First-principles data

Formula, Symmetry, Theory, Result
HfNbSe₄, P2/m, r2SCAN+rVV10, interband contribution to ε2 at 0.5 eV 3.3; interband contribution to ε2 at 0.75 eV 6.2; interband contribution to ε2 at 1 eV 6.3; interband contribution to ε2 at 1.25 eV 9.1; interband contribution to ε2 at 1.5 eV 12; interband contribution to ε2 at 2 eV 6.3
Mg₃Ge₂O₅(OH)₄, P31m, r2SCAN+rVV10, density of states effective mass for electrons 0.51 mₑ; conduction band effective density of states Nc at 300 K 9e+18 per cm³; energy difference between the first and second conduction bands 3.66 eV; effective hole mass 4.5 mₑ; effective hole mass for density of states calculations 9.9 mₑ; effective density of states in the valence band at 300 K 7.8e+20 per cm³
Ba₅PtN, C2/c, DFT (r2SCAN), "resistivity × MFP, worst axis 115 ×10⁻¹⁶ Ω m²; spin polarisation of the current -4 %"
Cu6MgOF11, P1, r2SCAN+U, average net Bader charge per Cu atom 1.29 e; average net Bader charge per Mg atom 1.80 e; average net Bader charge per O atom -1.11 e; average net Bader charge per F atom -0.76 e